HZO (space group Pc, No. 7) / SevenNet-0 (machine-learned potential) / volume: 11.5 Å³/atom